First-principles data

InGaTe2 (R-3m) was studied in DFT (PBEsol), where its lowest zone-centre optic mode frequency (negative when imaginary) equals 89.31 1/cm.
In2BiSbS4 (C2/m) was studied in DFT (PBEsol), where its lowest zone-centre optic mode frequency (negative when imaginary) equals 56.50 1/cm.
Within GFN1-xTB (tight binding), wurtzite InAs is found to have a lowest zone-centre optic mode frequency (negative when imaginary) of 15.29 1/cm.
orthorhombic Na6CSe (No. 47) was studied in WC, where its lowest zone-centre optic mode frequency (negative when imaginary) equals -61.16 1/cm.
PtS2 (P-3m1) (+2% biaxial strain in the (0001) plane) was studied in GFN1-xTB (tight binding), where its lowest zone-centre optic mode frequency (negative when imaginary) equals -136.9 1/cm.
hexagonal ZrN (No. 194) (+0.8% biaxial strain in the (0001) plane) was studied in PET-OMAD-S (machine-learned potential), where its lowest zone-centre optic mode frequency (negative when imaginary) equals 169.7 1/cm.
A sheet of Sb2Te3 (-1% biaxial strain in its plane) was studied in DFT-LDA, where its lowest zone-centre optic mode frequency (negative when imaginary) equals 49.27 1/cm.
Co2Ni2Cu4Al7 (P3m1) was studied in MACE-MPA-0 (machine-learned potential), where its lowest zone-centre optic mode frequency (negative when imaginary) equals 65.38 1/cm.